First-principles data

Within HSE, the (10-11) surface plane of palladium telluride Pd2Te3 [R-3c] (thickness t = 11.5 Å) (remark: doubtful: it includes the strain energy of another functional's geometry) is found to have a surface energy of 0.42 J/m2.
intermetallic HfCu2 (10-11) [P6/mmm] (thickness t = 11.2 Å) was studied in optB86b-vdW (remark: doubtful: it includes the strain energy of another functional's geometry), where its surface energy equals 1.93 J/m2.